DFT results

| formula | symmetry | case | theory | remark | principal ¹⁷⁷Hf hyperfine value (smallest in size) [MHz] | principal ¹⁷⁷Hf hyperfine value (middle in size) [MHz] | principal ¹⁷⁷Hf hyperfine value (largest in size) [MHz] |
|---|---|---|---|---|---|---|---|
| polar orthorhombic HfO2 | Pca2_1 | Ti_Hf–Zr_Hf complex, charge -1, spin 1/2, about C1 symmetry, nucleus: Hf with 7 O at 2.05 to 2.29 Å, 3.37 Å from the atom with the most spin | DFT-HSE06 | hardly checked against measurements for such a metal; the electron may be partly the host's own; the isotropic part lacks core polarization | 6.82 | 7.28 | 7.59 |